Calculated properties

1. initially bare Ge(100), with buckled dimers (p(2×2)), then modified (added F: 1.6 per nm²), recoil ejection of GeF from the surface, kick along the outward normal to the group GeF as a whole, which has 3 Ge-Ge bonds to the surface and whose Ge lies 1.68 Å below the highest atom, 1.28 nm² cell at 0 K: r2SCAN molecular dynamics (remark: not checked against measurements) estimated residual outward kinetic energy of GeF after escape, for a recoil energy of 5.713 eV 0.09 eV, estimated residual outward kinetic energy of GeF after escape, for a recoil energy of 6.692 eV 1.39 eV